Computed values

PET-OMat, anharmonic (SCPH), on a structure that the potential relaxed and DFT didn't gives TlBi2Sn2PTe4 [Cm] (temperature: 300) an anharmonicity σ, without zero-point motion, at 300 K by SCPH in a learned potential of 0.37.

PET-MAD, anharmonic (SCPH), on a structure that the potential relaxed and DFT didn't gives cubic perovskite BaZrO3 (temperature: 300) an anharmonicity σ, without zero-point motion, at 300 K by SCPH in a learned potential of 0.20.